Calculated properties

PbInFeF<sub>6</sub> [P3m1, no. 156] by PBEsol => atomic volume 14.8 A^3/atom
Ta2NbPt [P4/mmm] by PBEsol+DMFT => largest lasting magnetic moment of any d shell in the paramagnetic regime 0.081 μ_B, largest instantaneous d-shell moment m<sub>inst</sub> 1.695 μ_B, quasiparticle mass renormalization 1.022
ScAlSi [I4/mmm], on the lattice of ScAlGe by HSE06 => DOS within ~0.2 eV of E<sub>F</sub> 0.343 states/eV per atom
WRuNi<sub>2</sub> [P4/mmm, no. 123] by PET-OMat-S (machine-learned potential) (remark: without LO-TO splitting) => highest phonon wavenumber at q = 0 (without LO–TO splitting) 244 cm^-1
RbMgBi [P4/nmm] by PBEsol => atomic volume 35.1 A^3/atom
PbRhCl<sub>6</sub> [R-3m, no. 166] by MS0 => DOS within ~0.2 eV of E<sub>F</sub> 0.471 states/eV per atom
Ba<sub>2</sub>Ag<sub>2</sub>S<sub>2</sub>Se [C2/m, no. 12], biaxially strained by +3% in the (001) plane by PBEsol => atomic volume 28.3 A^3/atom
Ba<sub>2</sub>SbAsO<sub>7</sub> [Imma, no. 74] by r²SCAN+D3(BJ) => CBM effective mass 0.34 mₑ